First-principles data

| formula | space group | functional | bulk modulus B<sub>0</sub> [GPa] |
|---|---|---|---|
| Cs<sub>2</sub>Mo<sub>9</sub>Te<sub>10</sub> | R-3 | r²SCAN | 27 |
| Ac2Ir3Ga5 | Ibam | r²SCAN | 122 |
| Ag3NiO6 | P2/m | r²SCAN | 152 |
| Rh<sub>2</sub>InGa | P4/mmm | r²SCAN | 188 |
| Bi<sub>7</sub>Ga<sub>16</sub>MoS<sub>32</sub> | I4 | r²SCAN | 26 |
| LiNbO3-type ZnSnO3 | R3c | r²SCAN | 195 |
| CaMg5 | P-62m | r²SCAN | 27 |
| BaSn2P2 | R-3m | r²SCAN | 44 |
| Ag<sub>2</sub>CdZn | P4/mmm | r2SCAN+rVV10 | 104 |
| Ta<sub>2</sub>Ga | I4/mcm | r²SCAN | 204 |
| 1T-hafnium ditelluride | P-3m1 | r2SCAN+rVV10 | 27 |
| RbNbSBr<sub>4</sub> | P4/n | r²SCAN | 10 |
| Ti<sub>4</sub>VO<sub>8</sub> | P1 | r2SCAN+U | 111 |
| Nd<sub>3</sub>FeO<sub>6</sub> | Cmc2<sub>1</sub> | r2SCAN+U | 136 |
| Fe3NiSi | P213 | r²SCAN | 185 |
| TlTi8Nb8Sb7O48 | P1 | r²SCAN | 108 |
| PbMoO2 | C2/m | r²SCAN | 108 |
| Ba<sub>2</sub>Ni<sub>5</sub>Ge<sub>4</sub> | C2/m | r²SCAN | 69 |
| LuThNi<sub>10</sub> | Pmmm | r²SCAN | 173 |
| AuTa<sub>2</sub>S<sub>4</sub> | Imm2 | r²SCAN | 74 |
| CaTi2Rh3 | P4/mmm | PBEsol | 128 |
| V<sub>2</sub>MoRu | Fm-3m | r²SCAN | 259 |
| Li2HgSnTe4 | I-42m | r2SCAN+rVV10 | 29 |
| Ta<sub>6</sub>C<sub>3</sub>N | R3 | r²SCAN | 302 |